formula	symmetry	system	method	result
BNi$_6$Si$_2$	P$\bar{6}$2m, hexagonal	+0.8% biaxial strain in the (10-10) plane	PBEsol	DOS near E$_F$ (about ±0.2 eV) 0.443 states/eV per atom; total energy per atom referenced to zero strain 1.072 meV atom⁻¹; average in-plane stress (tensile positive) 2.366 GPa
S$_2$Se$_2$TaW	P3m1, trigonal	-	PBE+D3(BJ)	DOS near E$_F$ (about ±0.2 eV) 0.427 states/eV per atom
Ge$_2$NbTi	Pmm2, orthorhombic	on the lattice of TiVGe2	LDA+SOC	DOS near E$_F$ (about ±0.2 eV) 0.513 states/eV per atom; ⟨v$_F$⟩ 5.146 10⁵ m/s
CoPdSe$_2$	R$\bar{3}$m, rhombohedral	+2.4% biaxial strain in the (0001) plane, other dimensions held	PBEsol	DOS near E$_F$ (about ±0.2 eV) 0.949 states/eV per atom; ⟨v$_F$⟩ 2.247 10⁵ m/s; total energy per atom referenced to zero strain 10.01 meV atom⁻¹; average in-plane stress (tensile positive) 3.581 GPa
CdGaOs$_2$Zn$_4$	R$\bar{3}$m, rhombohedral	at 8 GPa	LDA	DOS near E$_F$ (about ±0.2 eV) 0.341 states/eV per atom
AgCuZr$_4$	C2/m, monoclinic	+2.25% biaxial strain in the (010) plane, other dimensions held	r2SCAN	DOS near E$_F$ (about ±0.2 eV) 0.613 states/eV per atom; total energy per atom referenced to zero strain 15.04 meV atom⁻¹; average in-plane stress (tensile positive) 5.107 GPa
CoCrS2I2	-	sheet	PBEsol+U	DOS near E$_F$ (about ±0.2 eV) 0.288 states/eV per atom; electron spin polarization in an energy window around E$_F$ 96.05 %; highest spin moment of any atom 3.136 μ_B
HNi$_2$	R$\bar{3}$m, rhombohedral	-1% uniaxial strain along [0001]	PBE	DOS near E$_F$ (about ±0.2 eV) 1.162 states/eV per atom; ⟨v$_F$⟩ 2.148 10⁵ m/s; electron spin polarization in an energy window around E$_F$ -52.93 %; highest spin moment of any atom 0.212 μ_B; total energy per atom referenced to zero strain 0.602 meV atom⁻¹; uniaxial stress (+ tensile, − compressive) -2.433 GPa
Hf$_2$N$_5$Nb$_2$Zr	I4mm, tetragonal	-	WC	DOS near E$_F$ (about ±0.2 eV) 0.351 states/eV per atom
Si$_4$Ti$_3$V	Pm, monoclinic	-	r2SCAN	DOS near E$_F$ (about ±0.2 eV) 0.501 states/eV per atom
N$_2$NbTa	Pmma, orthorhombic	-1% uniaxial strain along [010]	vdW-DF	DOS near E$_F$ (about ±0.2 eV) 0.178 states/eV per atom
AsFe$_2$Ga	P2$_1$, monoclinic	-	LDA	DOS near E$_F$ (about ±0.2 eV) 1.115 states/eV per atom
WMoRu6	P-6m2	+3% biaxial strain in the (0001) plane	LDA	DOS near E$_F$ (about ±0.2 eV) 1.031 states/eV per atom
As$_2$W	C2/m, monoclinic	on the lattice of NbAs2	PBEsol	DOS near E$_F$ (about ±0.2 eV) 0.474 states/eV per atom
ReWSe$_4$	P$\bar{6}$m2, no. 187	-	PBE+D3(BJ)	DOS near E$_F$ (about ±0.2 eV) 0.547 states/eV per atom; electron spin polarization in an energy window around E$_F$ 10.45 %; highest spin moment of any atom 0.321 μ_B
Re$_7$Ta$_3$	P3m1, trigonal	at 2 GPa	LDA	DOS near E$_F$ (about ±0.2 eV) 0.926 states/eV per atom